According to r2SCAN, W2MoGeC4 (P3m1, No. 156) (-0.5% isotropic strain within the (11-20) plane) has a softest optical mode frequency at q = 0 (negative if unstable) of 56.46 cm⁻¹.
At the PET-OMat-S (machine-learned potential) level, Ba2TiPtO6 (Fm-3m, No. 225) (remark: without LO-TO splitting) shows a highest Γ-point phonon frequency of 702 cm⁻¹.
At the SG4 level, Hf2Nb2CN2 (Imm2, No. 44) shows a D(E) averaged from about 0.2 eV below to about 0.2 eV above E_F of 0.388 states/eV per atom.
According to HSE06, MoPt (Pmma, No. 51) (uniaxial strain ε = -1% along [001]) has a D(E) averaged from about 0.2 eV below to about 0.2 eV above E_F of 0.414 states/eV per atom, an average electron speed at the Fermi level of 5.572 10⁵ m/s, an energy difference ΔE with respect to the unstrained lattice of 2.199 meV per atom and a uniaxial stress σ (positive in tension) of -4.723 GPa.
According to r2SCAN, GaB4AsP3Sb (P1) has a V/N of 14.7 Å3/atom.
According to MACE-MPA-0 (machine-learned potential), SrMgS2O8 (R-3, No. 148) (+1.5% isotropic strain within the (0001) plane) has an energy difference ΔE with respect to the unstrained lattice of 2.261 meV per atom and a half-trace of the in-plane stress tensor (compression negative) of 1.907 GPa.
At the HISS level, Cs2KRbSeS (I212121, No. 24) (remark: doubtful) shows a hole effective mass (harmonic mean over directions) of 2.259 mₑ.
At the MS0 level, Al3PAsSb (Imm2, No. 44) shows a V/N of 24.3 Å3/atom.
According to r2SCAN, Sr2HfTe4 (Pbam, No. 55) has a formation energy per atom of -1.51 eV/atom.
At the LDA level, MgLaPd2Si (I-4m2, No. 119) (fixed MgLaPd2Ga cell) shows a D(E) averaged from about 0.2 eV below to about 0.2 eV above E_F of 0.725 states/eV per atom.
At the r2SCAN level, Ba2IrCu (R3m) shows a V/N of 35.4 Å3/atom.
According to HSE06, MgHg5SSe5 (Cm) has a V/N of 27.0 Å3/atom.